Task: estimate the r²SCAN result for CeCoC [P2₁/c].
Answer: E(lowest non-altermagnetic order) − E(lowest altermagnetic order) -32.4 meV per magnetic atom

Task: estimate the r2SCAN+U result for MgMo₂O₄ [Fd3̄m].
Answer: E(lowest non-altermagnetic order) − E(lowest altermagnetic order) -2.9 meV per magnetic atom

Task: estimate the r²SCAN result for VTcO4 [I41md].
Answer: E(lowest non-altermagnetic order) − E(lowest altermagnetic order) -13.9 meV per magnetic atom

Q: What does r2SCAN+U give for PdV₄O₉ [P4/n]?
A: The E(lowest non-altermagnetic order) − E(lowest altermagnetic order) is -1.0 meV per magnetic atom.

Task: estimate the r2SCAN+U result for FeVSiO5 [C2/c].
Answer: E(lowest non-altermagnetic order) − E(lowest altermagnetic order) 0.0 meV per magnetic atom

Task: estimate the r2SCAN+U result for CrVO₄ [Pmn2₁].
Answer: E(lowest non-altermagnetic order) − E(lowest altermagnetic order) -47.6 meV per magnetic atom

Q: What does r2SCAN+U give for SrCu2O3 [I41/amd]?
A: The E(lowest non-altermagnetic order) − E(lowest altermagnetic order) is -7.7 meV per magnetic atom.

Q: What does r²SCAN give for MnFeB [Ima2]?
A: The E(lowest non-altermagnetic order) − E(lowest altermagnetic order) is -188.0 meV per magnetic atom.

Q: What does r2SCAN+U give for FeF₃ [P4₂/mnm]?
A: The E(lowest non-altermagnetic order) − E(lowest altermagnetic order) is -4.2 meV per magnetic atom.

Task: estimate the r2SCAN+U result for melanothallite (Cu₂OCl₂).
Answer: E(lowest non-altermagnetic order) − E(lowest altermagnetic order) 0.0 meV per magnetic atom

Q: What does r2SCAN+U+rVV10 give for Cu₂OF₂ [Fddd]?
A: The E(lowest non-altermagnetic order) − E(lowest altermagnetic order) is -5.2 meV per magnetic atom.

Q: What does r²SCAN give for RuTaO4 [I41md]?
A: The E(lowest non-altermagnetic order) − E(lowest altermagnetic order) is -13.6 meV per magnetic atom.

Task: estimate the r²SCAN result for Mn2Pd6B [P4/mmm].
Answer: E(lowest non-altermagnetic order) − E(lowest altermagnetic order) -40.8 meV per magnetic atom

Q: What does r2SCAN+U give for Co₂V₂O₇ [C2/c]?
A: The E(lowest non-altermagnetic order) − E(lowest altermagnetic order) is -1.1 meV per magnetic atom.

Task: estimate the r2SCAN+U result for MgMoO₃ [Cc].
Answer: E(lowest non-altermagnetic order) − E(lowest altermagnetic order) -23.9 meV per magnetic atom

Task: estimate the r²SCAN result for GaTcO₄ [I4₁md].
Answer: E(lowest non-altermagnetic order) − E(lowest altermagnetic order) -90.7 meV per magnetic atom

Task: estimate the r2SCAN+U result for MnFeO(PO₄) [C2/c].
Answer: E(lowest non-altermagnetic order) − E(lowest altermagnetic order) -4.8 meV per magnetic atom

Q: What does r²SCAN give for Bi₂MnFeO₆ [P1]?
A: The E(lowest non-altermagnetic order) − E(lowest altermagnetic order) is -39.1 meV per magnetic atom.

Task: estimate the r²SCAN result for Gd₃In₅O₁₂ [Ia3̄d].
Answer: E(lowest non-altermagnetic order) − E(lowest altermagnetic order) 0.0 meV per magnetic atom

Task: estimate the r2SCAN+U result for Ti₂O₃ [I4₁/amd].
Answer: E(lowest non-altermagnetic order) − E(lowest altermagnetic order) -7.0 meV per magnetic atom

Q: What does r2SCAN+U give for CuPdO₂ [I4₁/amd]?
A: The E(lowest non-altermagnetic order) − E(lowest altermagnetic order) is -3.4 meV per magnetic atom.

Task: estimate the r2SCAN+U+rVV10 result for Cs₄AgCu(HF₂)F₇ [Pmmm].
Answer: E(lowest non-altermagnetic order) − E(lowest altermagnetic order) -2.5 meV per magnetic atom

Q: What does r2SCAN+U give for LiCr₂O₄ [Fd3̄m]?
A: The E(lowest non-altermagnetic order) − E(lowest altermagnetic order) is -10.9 meV per magnetic atom.

Task: estimate the SCAN result for GaRuO₄ [P4̄2₁m].
Answer: E(lowest non-altermagnetic order) − E(lowest altermagnetic order) 2.0 meV per magnetic atom, average altermagnetic (AM) splitting of opposite-spin bands 0.056 eV and largest altermagnetic band splitting 0.33 eV

Task: estimate the r2SCAN+U result for TiTcO₄ [P4̄2₁m].
Answer: E(lowest non-altermagnetic order) − E(lowest altermagnetic order) -1.8 meV per magnetic atom

Task: estimate the r2SCAN+U result for Cu₂MoO₅ [Cmce].
Answer: E(lowest non-altermagnetic order) − E(lowest altermagnetic order) -3.0 meV per magnetic atom

Q: What does r2SCAN+U give for Cr(OH)Cl₂·H₂O [I4₁]?
A: The E(lowest non-altermagnetic order) − E(lowest altermagnetic order) is -1.1 meV per magnetic atom.

Q: What does r²SCAN give for GdCo [I4₁/amd]?
A: The E(lowest non-altermagnetic order) − E(lowest altermagnetic order) is -27.1 meV per magnetic atom.

Q: What does r2SCAN+U give for Cu₃Mo₂O₁₀ [P2₁/c]?
A: The E(lowest non-altermagnetic order) − E(lowest altermagnetic order) is -0.4 meV per magnetic atom.

Task: estimate the r2SCAN+U result for Ti₃O₅ [P2₁/c].
Answer: E(lowest non-altermagnetic order) − E(lowest altermagnetic order) -5.9 meV per magnetic atom

Q: What does r2SCAN+U give for MoSbO₄ [Cc]?
A: The E(lowest non-altermagnetic order) − E(lowest altermagnetic order) is -41.6 meV per magnetic atom.

Task: estimate the r2SCAN+U result for CaCuO₂ [I4₁/amd].
Answer: E(lowest non-altermagnetic order) − E(lowest altermagnetic order) -9.0 meV per magnetic atom